Simulation summary

Crystal & Case & Functional & Remark & Segregation energy referenced to the solute's lowest-energy site in bulk Mo (negative values favor segregation) [eV] \\
\hline
grain-boundary diffusion of N in the bcc Mo Σ13 (431)[-111] symmetric tilt boundary & - & RPBE & the same calculation in r2SCAN missed its lab check & -1.52 \\
interphase-boundary diffusion of Zn along coincidence-matched Mo(110)/β-Si$_{3}$N$_{4}$(0001) & domain-matched at 15:2 surface unit cells, 19.5° twist, Si$_{3}$N$_{4}$ carrying strains of 3.6% and 1.5% & r2SCAN meta-GGA & this method missed its lab check; an idealized interface & -0.77 \\
Ti diffusion along the coincidence interface of Mo(001) with TiN(001) & matched at 8:9 surface cells, rotated by 45°, TiN strained by -0.7% and -0.7% & RPBE & the same calculation in r2SCAN missed its lab check; an idealized interface & -0.26 \\
O diffusion along the coincidence interface of Mo(110) with two sheets of graphene & commensurate 16:22 surface cells, θ = 6.2°, ε(graphene) = -0.1%, -2.6% & r2SCAN+rVV10 & the same calculation in r2SCAN missed its lab check; an idealized interface & -3.12 \\